DFT results

L10 NbIr, Lu on the Nb site (LuNb), 1/16 substitution; PET-OMAD-S (machine-learned potential); substitution energy: 0.1 eV
CdHgTe₂ in No. 156, Tl on the Hg site (TlHg), 1/9 substitution; r2SCAN (remark: doubtful); substitution energy: 0.3 eV
Si2N2O in Cmc21, Au substituting for Si, 1 in 16; mBEEF (remark: doubtful: it includes the strain energy of another functional's geometry); substitution energy: 10.4 eV
TiV₂Si₆ in No. 21, Fe on the vanadium site (Fe(V)), 1/8 substitution; MS-B86bl (remark: doubtful: it includes the strain energy of another functional's geometry); substitution energy: 1.2 eV
Ti2IrPdCu2Al2 in P-4m2, Au substituting for Pd, 1 in 4; HSE06 (remark: doubtful: it includes the strain energy of another functional's geometry); substitution energy: 0.7 eV
CdSiP₂ in No. 122, Sb on the P site (SbP), 1/16 substitution; r2SCAN+D3(BJ)-ATM+SOC (remark: doubtful: it includes the strain energy of another functional's geometry); substitution energy: 1.1 eV
TiPtCu₄ in No. 216, Hf on the Ti site (HfTi), 1/4 substitution; r2SCAN-L (remark: doubtful: it includes the strain energy of another functional's geometry); substitution energy: -0.7 eV
SnSiGe₂ in No. 26, In on the Sn site (InSn) (site 2 of 2), 1/8 substitution; HSE06 (remark: doubtful: it includes the strain energy of another functional's geometry); substitution energy: 0.5 eV
Y₃SnC in No. 166, S on the C site (SC), 1/7 substitution; r2SCAN; substitution energy: -1.5 eV
Y3WO7 in C2221, N substituting for O (site 2 of 5), 1 in 28; BEEF-vdW (remark: doubtful: it includes the strain energy of another functional's geometry); substitution energy: 1.8 eV
AgCu2PS4 in I-42m, Hg substituting for Cu, 1 in 8; vdW-DF-cx (remark: doubtful: it includes the strain energy of another functional's geometry); substitution energy: 1.9 eV
Sr₂Ir₄InSb₃ in No. 21, Ge on the Sb site (GeSb) (4-fold site), 1/9 substitution; HSE06; substitution energy: 0.4 eV
La₄AsTe₃ in No. 65, Br on the Te site (BrTe) (site 2 of 2), 1/12 substitution; r2SCAN+SOC (remark: doubtful: it includes the strain energy of another functional's geometry); substitution energy: 0.5 eV
LiSr₂SiO₄F in No. 11, Ga on the Si site (GaSi), 1/4 substitution; r2SCAN (remark: doubtful); substitution energy: 6.4 eV
SrSi2-type BaSi₂, Rb on the Ba site (RbBa), 1/8 substitution; PET-MAD-S 1.6 (machine-learned potential); substitution energy: 1.4 eV
Cd3Hg2Se2Te3 in Cm, Bi substituting for Te (next to 4 Cd), 1 in 9; LDA (remark: doubtful: it includes the strain energy of another functional's geometry); substitution energy: 1.7 eV